P substituting for Si at the tetragonal MoSi2(110)/Ta-terminated WC-type TaN(0001) coincidence interface (solute on the most open Si site, one per 0.71 nm², 4:9 cell match, 0.1° rotation, TaN strain 2.8% and 2.5%) was studied in r2SCAN (remark: not checked against measurements; an idealized interface, with no sites tried inside the TaN), where its energy change on moving the solute from a substitutional site in bulk MoSi2 to the segregation site equals 0.15 eV.
Within r2SCAN, Cd on Ga's site in β-Ga2O3 (space group C2/m) (on the Ga site with 6 O neighbours at a mean 2.00 Å, net spin 2 μB at charge +1 and 1 μB at charge 0) (remark: the host also self-traps holes; from an extrapolated curve; such barriers missed their lab check, and real ones can be far lower) is found to have a nonradiative hole capture barrier in the Marcus approximation, charge state 0 before capture of 0.10 eV.
Within LAK on r2SCAN geometries, a Ga atom (bonded to 4 O at 1.82 to 1.86 Å) in amorphous In-Ga-O with In:Ga = 1:2 (defect-free quenched configuration #5) (remark: such values missed their lab check; a learned potential made the glass) is found to have a ⁷¹Ga quadrupole coupling C_Q (eQV_zz/h) of -15.0 MHz.
A Zn atom (neighbours O at 1.90, 1.93 and 2.01 Å; nearest metal Ga at 3.18 Å; 2.15 Å from the defect) at an O vacancy holding one H (charge 0; as H on metal; the missing O was bonded to 1 In, 1 Ga and 1 Zn; nearest metals Ga at 1.8 Å, Zn at 2.2 Å, In at 2.5 Å, Zn at 3.2 Å and Ga at 3.2 Å) in amorphous In-Ga-Zn oxide (In:Ga:Zn = 1:2:1) was studied in r2SCAN (remark: not checked against measurements; a learned potential made the glass; the isotropic part lacks core polarization; this form is never the stable one in HSE06), where its isotropic ⁶⁷Zn hyperfine coupling constant equals 40.1 MHz, its smallest-magnitude principal value of the ⁶⁷Zn hyperfine tensor equals 35.7 MHz, its intermediate-magnitude principal value of the ⁶⁷Zn hyperfine tensor equals 38.2 MHz and its principal ⁶⁷Zn hyperfine coupling constant of largest magnitude equals 46.6 MHz.
Within G0W0@ωB97X-D3(BJ)//ωB97X-D3(BJ), gaseous Zr(NEtMe)3 (name: tris(ethylmethylamido)zirconium) (remark: not checked against measurements) is found to have a binding energy of occupied level 13, counted from the highest, with levels of like energy grouped of 19.0 eV, a binding energy of occupied level 14, counted from the highest, with levels of like energy grouped of 21.2 eV, a binding energy of occupied level 15, counted from the highest, with levels of like energy grouped of 23.8 eV, a binding energy of occupied level 16, counted from the highest, with levels of like energy grouped of 26.8 eV, a binding energy of occupied level 17, counted from the highest, with levels of like energy grouped of 35.2 eV and a binding energy of occupied level 18, counted from the highest, with levels of like energy grouped of 35.6 eV.
A Ga atom (bonded to 4 O and 1 H; to 4 O without the defect; 1.76 Å from the defect) at interstitial H (charge -1; as H on metal; nearest metals Zn at 1.7 Å, Ga at 1.8 Å, Zn at 2.6 Å, Ga at 2.7 Å and Zn at 2.7 Å) in amorphous Ga-Zn-O with Ga:Zn = 1:1 was studied in HSE06 on r2SCAN geometries (remark: such values missed their lab check; a learned potential made the glass; usually not the lowest form at this charge), where its ⁷¹Ga quadrupole coupling C_Q (eQV_zz/h) equals -20.2 MHz.
Within r2SCAN, a Ga atom (bonded to 4 O; 3.92 Å from the defect) at interstitial H (charge +1; as a hydroxyl; nearest metals Ga at 2.3 Å, Ga at 2.4 Å, Ga at 2.6 Å, Ga at 3.3 Å and Ga at 3.3 Å) in amorphous Ga-Zn-O with Ga:Zn = 2:1 (remark: not checked against measurements; a learned potential made the glass; without the cell's charged background, about 0.2 eV higher per unit of positive charge; with the core hole its sign may differ) is found to have an initial-state ΔBE(Ga 1s) vs. the Ga mean in the defect-free film of -0.09 eV and an initial-state ΔBE(Ga 1s) vs. the same atom without the defect of -0.01 eV.
The reaction NH3(g) + Cl* → NH2* + HCl(g) (exchange with a surface group; the molecule's H atom bonds to the surface group's Cl atom, and the rest of the molecule stays on the surface) at a surface Al atom on otherwise clean AlN(11-20) surface (a neighbouring N is H-terminated, 1.07 nm² supercell) was studied in RPBE//r2SCAN+rVV10 (remark: not checked against measurements), where its adsorption energy prior to reaction (negative values indicate binding) equals -1.24 eV and its energy of reaction ΔE_r (reactants and products both separated) equals 0.96 eV.
interstitial O near the interface of Al2O3 on GaN(0001) (5.9 Å into the GaN from interface 1, the Ga face, (0001), of GaN against Al2O3, bonded to 4 Ga at charge +2, bonded to 3 Ga + 1 N at charge 0) was studied in HSE06 (remark: one site in one model), where its M_tot (spin) for charge state 0 equals 0.00 Bohr magnetons, its shortest bond length of the O atom, to N, charge state 0 equals 1.433 Å and its IAO partial charge on O (charge state 0) equals -0.50 e.
Within r2SCAN, B diffusion along the Rh Σ5(001) twist GB (fcc) (remark: this method missed its lab check; may depend on the cell's width) is found to have an activation energy for migration of interstitial B along [-130] of 1.38 eV.
Within r2SCAN+rVV10, missing O atom near the interface of amorphous HfO2 with amorphous SiO2, atomistic model 2 (5.4 Å into the amorphous HfO2 from interface 1, total charge 0, reaction: among the atoms of the O vacancy + H2, a step that breaks Hf-H, Hf-H, Hf-H and Hf-O and forms Hf-H, Hf-H, Hf-O, Hf-H and Hf-O) (remark: one path at one site in one model; a more direct path may be much lower; not checked against measurements) is found to have an energy of the transition state with respect to the neutral site plus free H2 of -0.49 eV.
the gas-phase dissociation CuCl(py) → CuCl + pyridine (py: pyridine) was studied in CCSD(T)//ωB97X-D3(BJ) (remark: not checked against measurements), where its D_0 equals 2.16 eV.
Within ωB97M-V/SMD//B3LYP-D4 with no outer waters, the aqueous conversion of [Sc(C3H2O4)2(H2O)2]⁻ (octahedral, singlet, ligand bound by 4 carboxyl O) to [Sc(C3H2O4)2(H2O)3]⁻ (pentagonal bipyramidal, singlet, ligand bound by 4 carboxyl O) (balanced by liquid water; ligand, in any protonation state: malonate) (remark: not checked against measurements) is found to have a ΔG°(25 °C) of 28.5 kJ/mol.
Within HSE06, Gd on Sb's site in orthorhombic Sb2Se3 (space group Pnma) (on the 4c site with 6 Se neighbours at a mean 2.95 Å) is found to have a most positive stable charge of 2 e.
An In atom (bonded to 6 O at 2.11 to 2.41 Å) in amorphous In-Ga-O with In:Ga = 3:1 (defect-free quenched configuration #8) was studied in r2SCAN with semicore states (remark: such values missed their lab check, which had only other elements; a learned potential made the glass), where its ¹¹⁵In C_Q equals -153 MHz.
An In atom (bonded to 4 O; 3.95 Å from the defect) at an O vacancy holding two H (charge 0; as two H on metals; the missing O was bonded to 3 In; nearest metals In at 1.9 Å, In at 2.1 Å, In at 2.3 Å, In at 3.1 Å and Ga at 3.4 Å) in amorphous In-Ga-Zn oxide (In:Ga:Zn = 2:1:1) was studied in r2SCAN (remark: such values missed their lab check, which had only other elements; a learned potential made the glass), where its ¹¹⁵In C_Q equals 132 MHz and its EFG asymmetry parameter η equals 0.55.
Within RPBE-D3//r2SCAN+rVV10, MgCp2 adsorbed on hydroxylated rutile SnO2(110), with 4.7 terminal OH and 4.7 bridging OH per nm² (molecular adsorption, coverage 0.78 nm⁻²) (remark: not checked against measurements; partly dissociated, with a bond stretched by over 18%; the gap nearly closes, so it's sensitive to the cell and method; depends on the slab's thickness) is found to have a ΔE_ads (negative means binding) of -1.32 eV.
Within B3LYP-D4/C-PCM with 12 explicit outer waters, [Cd(C6H4O2)2(H2O)2]²⁻(aq) (octahedral, singlet, ligand bound by 4 phenolic O; ligand, in any protonation state: catecholate) is found to have an average cadmium–phenolic O bond length of 2.278 Å, an average cadmium–water bond length of 2.521 Å, a number of solute–H···OH₂ hydrogen bonds to the outer waters of 3 and a number of H-bonds accepted from outer-shell waters of 9.
An N atom (in C6H18HfN3; bonded to 2 C and Hf; accepting an H bond from N; one of 3 alike) of the adsorbed product of the step N-H* + Hf(NMe2)4 → N-Hf(NMe2)3* + HNMe2 on θ-TaN(0001), with a full layer of NH in the places of the next N (coverage 1.12 × 10¹⁴ cm⁻²) was studied in RPBE ΔSCF on r2SCAN+rVV10 geometries (remark: not checked against measurements; an idealized termination; the program warned about the relaxation's electronic state; the slab is probably too thin, so it may be 0.4 eV off; the product may have lower forms), where its N 1s core-level shift relative to N bonded to 2 C and Hf in gas-phase Hf(NMe2)4 (adsorbate-free surface's work function added) equals -2.62 eV.
The etch step (*Ge)(*GeH)2Ge(OH) + H2O(g) → (*Ge)(*GeH)Ge(OH)2 + *GeH2 (H2O breaking the Ge-Ge chain bond) on Ge(110), with one H on each top Ge atom (1.36 nm² cell) was studied in HSE06-D3(BJ)//r2SCAN+rVV10 with a ωB97M-V cluster correction (remark: r2SCAN+rVV10 missed its lab check on barriers), where its E_act (adsorbed reactants → TS) equals 2.25 eV, its ΔE_TS vs. isolated reactants equals 1.90 eV and its reverse barrier equals 1.06 eV.
Within DD-r2SCAN, the complex formed by a substitutional Ca impurity at the Zr site and a substitutional Nb impurity at the Zr site in monoclinic ZrO2 (space group P21/c, #14) (lowest-energy structure taken separately for each charge) (remark: not checked against measurements) is found to have a lowest principal value of the elastic dipole tensor for q = -1, E_F = E_VBM (positive = expansive) of 1.9 eV, an intermediate principal double-force moment of the defect (elastic dipole, positive = expansive), charge -1, Fermi level at the top of the valence band of 2.4 eV and a P_max(q = -1, E_F = E_VBM), largest eigenvalue of the elastic dipole tensor (positive = expansion) of 8.8 eV.
a silicon vacancy (V_Si) in the vicinity of the Si(001)-Al2O3 interface (3.0 Å into the Si from interface 2, the lower (001) face of Si against Al2O3, at a site bonded to 4 Si) was studied in HSE06 (remark: one site in one model; a nearby site is lower; a lower state of another sort isn't counted; a broken-symmetry spin state; this method missed its lab check), where its U_eff = E(q+1) + E(q−1) − 2E(q) at q = +1 equals 0.27 eV and its U_eff = E(q+1) + E(q−1) − 2E(q) at q = 0 equals 0.66 eV.
Within HSE06 on r2SCAN geometries, an O atom (bonded to 2 In and 2 Zn; 3.26 Å from the defect) at an O vacancy (charge +2; the missing O was bonded to 1 In and 3 Zn; nearest metals Zn at 1.9 Å, Zn at 2.3 Å, Zn at 2.4 Å, In at 2.5 Å and In at 3.3 Å) in amorphous In-Zn-O with In:Zn = 2:1 (remark: such values missed their lab check; a learned potential made the glass) is found to have a ¹⁷O C_Q of 2.02 MHz.
Within r2SCAN, an extra Ga atom in amorphous SiO2 of low density (charge +2, Fermi level at mid-gap, mean over cells' lowest sites) (remark: not checked against measurements; the glass is a bond-switching model) is found to have a dissolution energy relative to bulk Ga of 4.66 eV and an insertion energy relative to an isolated Ga atom of 1.82 eV.
A vacancy of O next to interstitial H in ZrSiO4 (space group I41/amd) (charge 0, spin 1/2, about Cs symmetry, nucleus: O with 1 Si at 1.63 Å and 2 Zr at 2.09 to 2.27 Å, 5.83 Å from the atom with the most spin) was studied in PBEsol on HSE06 geometries (remark: this charge is never the stable one), where its ¹⁷O isotropic hyperfine coupling constant equals -13.4 MHz, its electron–nuclear dipolar coupling constant T for ¹⁷O (A∥ = A_iso + 2T) equals -0.91 MHz, its nuclear quadrupole coupling constant of ¹⁷O equals -2.66 MHz and its atomic spin population (Voronoi partitioning) equals 0.010 electrons.
Within transition-state theory on RPBE//r2SCAN+rVV10, the etch step (*Si)Si(OH)3 + H2O2(g) → *Si(OH) + Si(OH)4(g) (H2O2 breaking the last Si-Si back bond; once the site has reacted with 2 H2O) on Si(110), with one H on each top Si atom (1.25 nm² cell) (remark: r2SCAN+rVV10 missed its lab check on barriers; a lower path may exist) is found to have a log10 of the reaction rate per free site in s⁻¹ from the gas phase at 1 Torr and 25 °C of -20.4, a log10 of the reaction rate per free site in s⁻¹ from the gas phase at 1 Torr and 250 °C of -11.3, a log10 of the reaction rate per free site in s⁻¹ from the gas phase at 1 Torr and 600 °C of -6.3 and a log10(k/s⁻¹) for barrier crossing from the adsorbed state at 25 °C of -11.2.
Within B3LYP-D4/C-PCM, the second intermediate minimum along the reaction coordinate for Si–N scission by H3PO4 in the water-solvated silicon nitride model cluster Si(NH2)2(OH)-NHSiH3 (2 further explicit waters, etchant at 1 mol/L, associative path; at this point: adduct) is found to have a d(Si–N) for the bond to the leaving group of 1.786 Å.
Within PBEsol on r2SCAN geometries, Li in an interstitial position in tetragonal Mo2N (space group I41/amd, #141) (remark: not checked against measurements; the host's order may not be its lowest; the perfect host can distort, which makes this less sure) is found to have a dissolution energy of Li, referenced to bulk Li of 3.33 eV.
The band of the torsion of CH3 bonded to N (mixed with the Hf-N stretch of N bonded to two C and Hf; one mode per cell) at the reacting site after the step N-H* + Hf(NEtMe)4 → N-Hf(NEtMe)3* + HNEtMe on α-cristobalite SiO2(101) with 4.9 NH2 per nm² (1.6 nm² cell) was studied in rev-vdW-DF2 (remark: such values missed their lab check in r2SCAN+rVV10; one of several forms of this termination; the product may have lower forms), where its wave number (harmonic) equals 293 cm^-1.
Within HSE06 on r2SCAN geometries, an In atom (bonded to 6 O; 3.96 Å from the defect) at an O vacancy (charge 0; the missing O was bonded to 3 Ga; nearest metals Ga at 1.9 Å, Ga at 2.2 Å, Ga at 2.4 Å, Ga at 2.6 Å and Ga at 3.9 Å) in amorphous In-Ga-O with In:Ga = 1:5 (remark: such values missed their lab check, which had only other elements; a learned potential made the glass) is found to have a ¹¹⁵In C_Q of -208 MHz.
Within r2SCAN on HSE06 geometries, the complex formed by a substitutional Ga impurity at the Hf site and a substitutional Ga impurity at the Hf site in ordered Hf0.5Zr0.5O2 (space group Pc, #7) (polar orthorhombic phase, Hf and Zr in alternate (001) planes, charge -1, spin 1/2, about C1 symmetry, nucleus: Ga with 4 O at 1.90 to 1.97 Å, part of the defect, 2.7 Å from the atom with the most spin) (remark: this charge is never the stable one; the isotropic part lacks core polarization; in a test radical the isotropic part was over 25% off the all-electron value) is found to have a ⁶⁹Ga isotropic hyperfine coupling of -19.7 MHz and a ⁶⁹Ga anisotropic hyperfine parameter b (A∥ = a + 2b) of 0.38 MHz.
The reaction Y-O + NH3 → Y-NH2 + H-O of one molecule with one Y-O bond in Y2O3 (amorphous) (at one 2.33 Å bond picked for a low product, with the attacked Y bonded to 7 O, and the leaving O to 4 Y at angles of 103°, 132° and 139° to the bond, in the product) was studied in r2SCAN+rVV10 (remark: a learned potential made the glass; other bonds change too), where its interatomic distance from the attacked Y center to the leaving-group O equals 5.82 Å, its distance between the attacked Y and the N of the molecule equals 2.50 Å, its r(N_mol···H_transferred) equals 5.72 Å and its O···H distance (leaving atom to transferred atom) equals 1.01 Å.